crystal; space group; method; mean distance from Zn to its 6 nearest neighbours [Å]
ZnGeO3; C2/c; DFT-PBE; 2.262